Computed values

1. tetragonal Mg₂HgZnSe₄ (I-42m, #121): r²SCAN polycrystalline shear modulus in the Voigt-Reuss-Hill approximation 18.88 GPa, Young's modulus (Voigt–Reuss–Hill average) 50.65 GPa, elastic constant C11 69.01 GPa, elastic constant C12 46.65 GPa, elastic constant C13 45.46 GPa, elastic constant C33 65.67 GPa
2. Hf3TiRu2 (Amm2): MACE-MPA-0 (machine-learned potential) polycrystalline shear modulus in the Voigt-Reuss-Hill approximation 56.50 GPa, Young's modulus (Voigt–Reuss–Hill average) 151.2 GPa, maximum zone-centre vibrational frequency of the computational cell 227.0 cm^-1, E_mix (ref. Hf₂Ru and Ti₂Ru, both I4/mmm) 26.25 meV per atom, Poisson's ratio (Hill) 0.338, isotropic aggregate V_P 4.353 km/s
3. monoclinic HgZn₄SeTe₄ (Cm, #8): PET-MAD-S 1.6 (machine-learned potential) polycrystalline shear modulus in the Voigt-Reuss-Hill approximation 22.51 GPa, Young's modulus (Voigt–Reuss–Hill average) 58.18 GPa, Poisson's ratio (Hill) 0.292, isotropic aggregate V_P 3.539 km/s, shear sound speed (polycrystalline) 1.917 km/s, Debye temperature from elastic constants 208.5 K
4. tetragonal AgCdHgBSe₄ (I-4, #82): PET-MAD-S 1.6 (machine-learned potential) polycrystalline shear modulus in the Voigt-Reuss-Hill approximation 20.97 GPa, Young's modulus (Voigt–Reuss–Hill average) 56.26 GPa, elastic constant C11 79.11 GPa, elastic constant C12 48.92 GPa, elastic constant C13 49.59 GPa, elastic constant C33 78.55 GPa